Simulation summary

r2SCAN run on lanthanum(III) tungstate (C2/c), at T = 300 K finished: κph = 1.7 W/m-K, phonon thermal conductivity of the isotopically pure crystal = 1.7 W/m-K, lattice contribution to the thermal conductivity with 100 nm grains = 1.4 W/m-K, lattice thermal diffusivity = 0.83 mm²/s, volumetric heat capacity at constant volume = 2.05 MJ/(m³ K), heat-capacity-weighted mean anharmonic linewidth relative to frequency (%) = 2.9
HSE06 with spin–orbit coupling run on BiSe2 (C2/m) finished: Seebeck coefficient along the most conductive principal axis at 600 K without doping = -154 uV/K, Seebeck coefficient along the most conductive principal axis at 900 K without doping = -89 uV/K, Seebeck coefficient S of the undoped material at 600 K along the axis of second-highest conductivity = 297 uV/K, Seebeck coefficient S of the undoped material at 900 K along the axis of second-highest conductivity = 243 uV/K, intrinsic thermopower along the third most conductive direction at 600 K = -408 uV/K, intrinsic thermopower along the third most conductive direction at 900 K = -301 uV/K